Computed values

| Formula | Method | Remark | Result |
|---|---|---|---|
| orthorhombic TiSi(210)/orthorhombic Si2CN4(100) stack | r2SCAN+rVV10 with HSE06 band edges | this method failed a lab check: a barrier's change between two metals on one substrate | Schottky barrier to the conduction band 2.86 eV; Schottky barrier to the valence band 2.91 eV |
| 1L HfSe2 on a NbC(100) electrode | r2SCAN+rVV10 with HSE06 band edges | this method failed a lab check: a barrier's change between two contacts, against spectra | Schottky barrier to the conduction band 0.199 eV; Schottky barrier to the valence band 0.937 eV |
| HfPd3/CdSe(0001) interface | r2SCAN with HSE06 band edges | this method failed its lab check | Schottky barrier to the conduction band 0.09 eV; Schottky barrier to the valence band 1.32 eV |
| MgGa2/AlGaN2(000-1) interface | r2SCAN with HSE06 band edges | this method failed its lab check | Schottky barrier to the conduction band 0.93 eV; Schottky barrier to the valence band 3.25 eV |
| cubic YMg(110)/cubic Y2O3(110) stack | r2SCAN+rVV10 with HSE06 band edges | this method failed a lab check: a barrier's change between two metals on one substrate | Schottky barrier to the conduction band 0.91 eV; Schottky barrier to the valence band 4.77 eV |
| P63/mmc Ho(10-10) on P3221 SiO2(10-10) | r2SCAN+rVV10 with HSE06 band edges | this method failed a lab check: a barrier's change between two metals on one substrate; 4f levels left out | Schottky barrier to the conduction band 1.78 eV; Schottky barrier to the valence band 6.09 eV |
| NaCl-type NdSb(100)/rhombohedral RbLaO2(0001) stack | r2SCAN+rVV10 with HSE06 band edges | this method failed a lab check: a barrier's change between two metals on one substrate; 4f levels left out | Schottky barrier to the conduction band 4.03 eV; Schottky barrier to the valence band 0.71 eV |
| Y5Sn3/4H-SiC(0001) interface | r2SCAN with HSE06 band edges | this method failed its lab check | Schottky barrier to the conduction band 1.80 eV; Schottky barrier to the valence band 1.33 eV |
| 1L MoSSe (Se side down) on a Bi(0001) electrode | r2SCAN+rVV10 with HSE06 band edges | this method failed a lab check: a barrier's change between two contacts, against spectra | Schottky barrier to the conduction band 0.327 eV; Schottky barrier to the valence band 1.62 eV |
| CrP2/InGaP2(110) interface | r2SCAN with HSE06 band edges | this method failed its lab check | Schottky barrier to the conduction band 0.78 eV; Schottky barrier to the valence band 0.96 eV |
| YAu on β-Ga2O3(001) | r2SCAN with HSE06 band edges | this method failed its lab check | Schottky barrier to the conduction band -0.11 eV; Schottky barrier to the valence band 4.29 eV |
| LaPt2/CdZnTe2(001) interface | r2SCAN with HSE06 band edges | this method failed its lab check | Schottky barrier to the conduction band 0.20 eV; Schottky barrier to the valence band 1.28 eV |
| YRh/β-Ga2O3(001) interface | r2SCAN with HSE06 band edges | this method failed its lab check | Schottky barrier to the conduction band -0.08 eV; Schottky barrier to the valence band 4.27 eV |
| TaMoN/Si(110) interface | r2SCAN with HSE06 band edges | this method failed its lab check | Schottky barrier to the conduction band 0.49 eV; Schottky barrier to the valence band 0.62 eV |
| Ni3B/InAlP2(001) interface | r2SCAN with HSE06 band edges | this method failed its lab check | Schottky barrier to the conduction band 1.11 eV; Schottky barrier to the valence band 1.12 eV |
| PdTe/N-terminated diamond(100) interface | r2SCAN with HSE06 band edges | this method failed its lab check | Schottky barrier to the conduction band 3.21 eV; Schottky barrier to the valence band 2.09 eV |
| rock-salt InTe(111)/hexagonal CdSe(0001)A stack | r2SCAN+rVV10 with HSE06 band edges | this method failed a lab check: a barrier's change between two metals on one substrate | Schottky barrier to the conduction band 0.46 eV; Schottky barrier to the valence band 0.99 eV |
| cubic Co2MnSi(111)/rhombohedral YOF(0001) stack | r2SCAN+rVV10 with HSE06 band edges | this method failed a lab check: a barrier's change between two metals on one substrate | Schottky barrier to the conduction band 2.01 eV; Schottky barrier to the valence band 4.64 eV |
| Ag/AlSb(110) interface | r2SCAN with HSE06 band edges | this method failed a lab check: a barrier's change between two contacts on one III–V crystal; this method failed a lab check: a barrier's change between two nitrides or other such compounds on Si or Ge | Schottky barrier to the conduction band 0.96 eV; Schottky barrier to the valence band 0.61 eV |
| Ag(001) on Ca-ended CaSnO3(010) (orthorhombic perovskite structure) | r2SCAN+rVV10 with HSE06 band edges | - | Schottky barrier to the conduction band 0.98 eV |
| hexagonal Be(10-10)/tetragonal ZnP2(001) stack | r2SCAN+rVV10 with HSE06 band edges | this method failed a lab check: a barrier's change between two metals on one substrate | Schottky barrier to the conduction band 0.94 eV; Schottky barrier to the valence band 1.19 eV |
| I4/mcm Nb5Si3(100) on I-42m Cu2ZnGeS4(001) | r2SCAN+rVV10 with HSE06 band edges | this method failed a lab check: a barrier's change between two metals on one substrate | Schottky barrier to the conduction band 1.12 eV; Schottky barrier to the valence band 0.54 eV |
| P63/mmc ZrNi3(10-11) on P41212 SiO2(100) | r2SCAN+rVV10 with HSE06 band edges | this method failed a lab check: a barrier's change between two metals on one substrate | Schottky barrier to the conduction band 2.99 eV; Schottky barrier to the valence band 4.57 eV |
| trigonal Ta2C(01-11)/cubic GaAs(110) stack | r2SCAN+rVV10 with HSE06 band edges | this method failed a lab check: a barrier's change between two metals on one substrate | Schottky barrier to the conduction band 0.33 eV; Schottky barrier to the valence band 0.98 eV |